According to HSE06 (partly with r2SCAN force constants) + T-matrix and Boltzmann transport, Mg_{Be} in wurtzite BeO (defects of charge -2, no scattering by free electrons or holes, mean over crystal directions) (remark: the same calculation in r2SCAN missed its lab check on dopants that give free carriers; the defect's scattering is probably a little low) has a defect concentration for a 10% reduction in lattice thermal conductivity at 300 K of 2.5e+18 cm^-3 and a defect concentration for a 50% reduction in lattice thermal conductivity at 300 K of 2.7e+19 cm^-3.